Simulation summary

| formula | space group | method | interband ε2 (0.5 eV) | interband ε2 (0.75 eV) | interband ε2 (1 eV) | interband ε2 (1.25 eV) | interband ε2 (1.5 eV) | interband ε2 (2 eV) |
|---|---|---|---|---|---|---|---|---|
| BiMn6O8(PO4) | F-43m | r²SCAN+U | 8.0 | 3.8 | 2.0 | 1.1 | 0.65 | 0.57 |